Ca2Zn3Bi4 (Cmce) by r2SCAN+rVV10 → ratio of absorption cross-section to particle volume for a small sphere suspended in water at wavelengths of 400 to 700 nm 10 μm²/μm³, ratio of absorption cross-section to particle volume for a small sphere suspended in water at wavelengths of 700 to 1350 nm 3.3 μm²/μm³
Rh2 Sb1 (Pnma) by r2SCAN meta-GGA → ratio of absorption cross-section to particle volume for a small sphere suspended in water at wavelengths of 400 to 700 nm 15 μm²/μm³, ratio of absorption cross-section to particle volume for a small sphere suspended in water at wavelengths of 700 to 1350 nm 4.0 μm²/μm³
Ga2 Ir2 Ni1 Zn1 Zr3 (Amm2) by r2SCAN meta-GGA → ratio of absorption cross-section to particle volume for a small sphere suspended in water at wavelengths of 400 to 700 nm 12 μm²/μm³, ratio of absorption cross-section to particle volume for a small sphere suspended in water at wavelengths of 700 to 1350 nm 4.7 μm²/μm³
Al4 La1 Zr1 (F-43m) by r2SCAN meta-GGA → ratio of absorption cross-section to particle volume for a small sphere suspended in water at wavelengths of 400 to 700 nm 10 μm²/μm³, ratio of absorption cross-section to particle volume for a small sphere suspended in water at wavelengths of 700 to 1350 nm 3.2 μm²/μm³
Al6 Ga5 Zn1 (C2/m) by r2SCAN meta-GGA → ratio of absorption cross-section to particle volume for a small sphere suspended in water at wavelengths of 400 to 700 nm 2.0 μm²/μm³, ratio of absorption cross-section to particle volume for a small sphere suspended in water at wavelengths of 700 to 1350 nm 0.66 μm²/μm³
Cu2 O4 S2 Sb2 Y1 (I4/mmm) by r2SCAN+rVV10 → ratio of absorption cross-section to particle volume for a small sphere suspended in water at wavelengths of 400 to 700 nm 7.2 μm²/μm³, ratio of absorption cross-section to particle volume for a small sphere suspended in water at wavelengths of 700 to 1350 nm 3.0 μm²/μm³
Al2 Fe1 Zn1 (P4/mmm) by r2SCAN meta-GGA → ratio of absorption cross-section to particle volume for a small sphere suspended in water at wavelengths of 400 to 700 nm 12 μm²/μm³, ratio of absorption cross-section to particle volume for a small sphere suspended in water at wavelengths of 700 to 1350 nm 4.3 μm²/μm³
ZrTi2GaC (P4/mmm) by r2SCAN meta-GGA → ratio of absorption cross-section to particle volume for a small sphere suspended in water at wavelengths of 400 to 700 nm 9.8 μm²/μm³, ratio of absorption cross-section to particle volume for a small sphere suspended in water at wavelengths of 700 to 1350 nm 4.8 μm²/μm³
Cu2 Pd2 Zn7 (Imm2) by r2SCAN meta-GGA → ratio of absorption cross-section to particle volume for a small sphere suspended in water at wavelengths of 400 to 700 nm 20 μm²/μm³, ratio of absorption cross-section to particle volume for a small sphere suspended in water at wavelengths of 700 to 1350 nm 3.1 μm²/μm³
Sr3Au4Ga2 (C2/m) by r2SCAN meta-GGA → ratio of absorption cross-section to particle volume for a small sphere suspended in water at wavelengths of 400 to 700 nm 25 μm²/μm³, ratio of absorption cross-section to particle volume for a small sphere suspended in water at wavelengths of 700 to 1350 nm 6.2 μm²/μm³
Co1 Ni2 (I4_1/amd) by r2SCAN meta-GGA → ratio of absorption cross-section to particle volume for a small sphere suspended in water at wavelengths of 400 to 700 nm 12 μm²/μm³, ratio of absorption cross-section to particle volume for a small sphere suspended in water at wavelengths of 700 to 1350 nm 3.5 μm²/μm³
Ca2 Sc1 Se4 Y1 (P2/m) by r2SCAN meta-GGA → ratio of absorption cross-section to particle volume for a small sphere suspended in water at wavelengths of 400 to 700 nm 11 μm²/μm³, ratio of absorption cross-section to particle volume for a small sphere suspended in water at wavelengths of 700 to 1350 nm 28 μm²/μm³
Li8CdGa2 (R-3m) by r2SCAN meta-GGA → ratio of absorption cross-section to particle volume for a small sphere suspended in water at wavelengths of 400 to 700 nm 42 μm²/μm³, ratio of absorption cross-section to particle volume for a small sphere suspended in water at wavelengths of 700 to 1350 nm 2.7 μm²/μm³
ScCu4 (I4/m) by r2SCAN meta-GGA → ratio of absorption cross-section to particle volume for a small sphere suspended in water at wavelengths of 400 to 700 nm 16 μm²/μm³, ratio of absorption cross-section to particle volume for a small sphere suspended in water at wavelengths of 700 to 1350 nm 3.7 μm²/μm³
CaEuFeNbO6 (F-43m) by r2SCAN+U → ratio of absorption cross-section to particle volume for a small sphere suspended in water at wavelengths of 400 to 700 nm 1.8 μm²/μm³, ratio of absorption cross-section to particle volume for a small sphere suspended in water at wavelengths of 700 to 1350 nm 3.2 μm²/μm³
Ba1 Pt1 Sn1 (C2/m) by r2SCAN meta-GGA → ratio of absorption cross-section to particle volume for a small sphere suspended in water at wavelengths of 400 to 700 nm 24 μm²/μm³, ratio of absorption cross-section to particle volume for a small sphere suspended in water at wavelengths of 700 to 1350 nm 7.2 μm²/μm³
Pd2MnIn (P4/mmm) by r2SCAN meta-GGA → ratio of absorption cross-section to particle volume for a small sphere suspended in water at wavelengths of 400 to 700 nm 23 μm²/μm³, ratio of absorption cross-section to particle volume for a small sphere suspended in water at wavelengths of 700 to 1350 nm 6.5 μm²/μm³
B1 Ge3 Hf5 (P6_3/mcm) by r2SCAN meta-GGA → ratio of absorption cross-section to particle volume for a small sphere suspended in water at wavelengths of 400 to 700 nm 10 μm²/μm³, ratio of absorption cross-section to particle volume for a small sphere suspended in water at wavelengths of 700 to 1350 nm 6.4 μm²/μm³
Ti2WP2 (P4/mbm) by r2SCAN meta-GGA → ratio of absorption cross-section to particle volume for a small sphere suspended in water at wavelengths of 400 to 700 nm 17 μm²/μm³, ratio of absorption cross-section to particle volume for a small sphere suspended in water at wavelengths of 700 to 1350 nm 4.3 μm²/μm³
Pd3 Y4 (R-3m) by r2SCAN meta-GGA → ratio of absorption cross-section to particle volume for a small sphere suspended in water at wavelengths of 400 to 700 nm 31 μm²/μm³, ratio of absorption cross-section to particle volume for a small sphere suspended in water at wavelengths of 700 to 1350 nm 7.6 μm²/μm³
TmAgPb (P-62m) by r2SCAN meta-GGA → ratio of absorption cross-section to particle volume for a small sphere suspended in water at wavelengths of 400 to 700 nm 11 μm²/μm³, ratio of absorption cross-section to particle volume for a small sphere suspended in water at wavelengths of 700 to 1350 nm 3.6 μm²/μm³
Co4 Hf1 Y1 (F-43m) by r2SCAN meta-GGA → ratio of absorption cross-section to particle volume for a small sphere suspended in water at wavelengths of 400 to 700 nm 11 μm²/μm³, ratio of absorption cross-section to particle volume for a small sphere suspended in water at wavelengths of 700 to 1350 nm 3.5 μm²/μm³
Ca1 Ni1 Sn3 (Cmmm) by r2SCAN meta-GGA → ratio of absorption cross-section to particle volume for a small sphere suspended in water at wavelengths of 400 to 700 nm 15 μm²/μm³, ratio of absorption cross-section to particle volume for a small sphere suspended in water at wavelengths of 700 to 1350 nm 6.6 μm²/μm³
Au1 Ga2 Pd1 (P2_1/m) by r2SCAN meta-GGA → ratio of absorption cross-section to particle volume for a small sphere suspended in water at wavelengths of 400 to 700 nm 15 μm²/μm³, ratio of absorption cross-section to particle volume for a small sphere suspended in water at wavelengths of 700 to 1350 nm 4.4 μm²/μm³
Sn1 Ti6 Zn1 (P-6m2) by r2SCAN meta-GGA → ratio of absorption cross-section to particle volume for a small sphere suspended in water at wavelengths of 400 to 700 nm 15 μm²/μm³, ratio of absorption cross-section to particle volume for a small sphere suspended in water at wavelengths of 700 to 1350 nm 4.8 μm²/μm³
ZrPdZnIn (F-43m) by r2SCAN meta-GGA → ratio of absorption cross-section to particle volume for a small sphere suspended in water at wavelengths of 400 to 700 nm 14 μm²/μm³, ratio of absorption cross-section to particle volume for a small sphere suspended in water at wavelengths of 700 to 1350 nm 5.0 μm²/μm³
Ag1 Sc1 Zn4 (F-43m) by r2SCAN meta-GGA → ratio of absorption cross-section to particle volume for a small sphere suspended in water at wavelengths of 400 to 700 nm 16 μm²/μm³, ratio of absorption cross-section to particle volume for a small sphere suspended in water at wavelengths of 700 to 1350 nm 4.1 μm²/μm³
Ir4CuB3 (Pmmm) by r2SCAN meta-GGA → ratio of absorption cross-section to particle volume for a small sphere suspended in water at wavelengths of 400 to 700 nm 12 μm²/μm³, ratio of absorption cross-section to particle volume for a small sphere suspended in water at wavelengths of 700 to 1350 nm 6.8 μm²/μm³
Au1 Mg1 Pd1 Y1 (F-43m) by r2SCAN meta-GGA → ratio of absorption cross-section to particle volume for a small sphere suspended in water at wavelengths of 400 to 700 nm 39 μm²/μm³, ratio of absorption cross-section to particle volume for a small sphere suspended in water at wavelengths of 700 to 1350 nm 2.2 μm²/μm³
B2 C1 Fe2 Sc1 (I4/mmm) by r2SCAN meta-GGA → ratio of absorption cross-section to particle volume for a small sphere suspended in water at wavelengths of 400 to 700 nm 17 μm²/μm³, ratio of absorption cross-section to particle volume for a small sphere suspended in water at wavelengths of 700 to 1350 nm 5.0 μm²/μm³
ZrTi3C2S2 (P3m1) by r2SCAN meta-GGA → ratio of absorption cross-section to particle volume for a small sphere suspended in water at wavelengths of 400 to 700 nm 19 μm²/μm³, ratio of absorption cross-section to particle volume for a small sphere suspended in water at wavelengths of 700 to 1350 nm 6.4 μm²/μm³
Gd3In (Pm-3m) by r2SCAN meta-GGA → ratio of absorption cross-section to particle volume for a small sphere suspended in water at wavelengths of 400 to 700 nm 22 μm²/μm³, ratio of absorption cross-section to particle volume for a small sphere suspended in water at wavelengths of 700 to 1350 nm 4.9 μm²/μm³